{"formula": "In3PSb2", "sg": "P3m1", "case": "(11-20) slab, 4.5 Å thick film", "xc": "DFT (PBEsol)", "specific surface energy [J/m²]": 0.38}
{"formula": "reidite (ZrSiO4)", "sg": "I41/a", "case": "(001) surface, 10.6 Å film", "xc": "DFT (PBE)", "specific surface energy [J/m²]": 0.84}
{"formula": "LuN3Sc2", "sg": "P-3m1", "case": "(10-10) slab, 8.4 Å thick film", "xc": "DFT (PBEsol)", "specific surface energy [J/m²]": 3.40}
{"formula": "BiCuSeO", "sg": "P4/nmm", "case": "(100) surface, 9.7 Å film", "xc": "DFT (PBEsol)", "specific surface energy [J/m²]": 0.58}
{"formula": "gamma-NOTa", "case": "(1 0 0) slab, 6.2 Å thick film", "xc": "DFT (PBEsol)", "specific surface energy [J/m²]": 0.79}
{"formula": "L10 CuNi", "case": "(1 1 0) slab, 10.5 Å thick film", "xc": "WC", "specific surface energy [J/m²]": 2.52}
{"formula": "NbSi2Ti", "sg": "Immm", "case": "(1 0 0) slab, 5.4 Å thick film", "xc": "PET-OMat-S (machine-learned potential)", "specific surface energy [J/m²]": 1.86}
{"formula": "Al2GaIn2P5", "sg": "R3m", "case": "(11-20) slab, 4.0 Å thick film", "xc": "r2SCAN+SOC", "remark": "doubtful: it includes the strain energy of another functional's geometry", "specific surface energy [J/m²]": 0.65}